First-principles data

HISS run on rock-salt magnesium oxide, C(O) center, μ_tot(q = 0) = 2 μB, μ_tot(q = -1) = 1 μB (remark: the carrier changes its orbital on the way; such barriers missed their lab check, and real ones can be far lower) finished: Marcus barrier for electron capture in charge state 0 = 0.82 eV, Marcus barrier for hole capture in charge state -1 = 1.99 eV
r2SCAN meta-GGA run on IGZO (P2/m), Zn(Ga)-Sn(Ga), cation-ordered structure, total magnetic moment 1 μB for q = +1 and 0 μB for q = 0 (remark: one charge would lose its carrier to a band; depends on the cell's size; from an extrapolated curve; such barriers missed their lab check, and real ones can be far lower) finished: Marcus barrier for electron capture in charge state +1 = 1.98 eV, Marcus barrier for hole capture in charge state 0 = 0.14 eV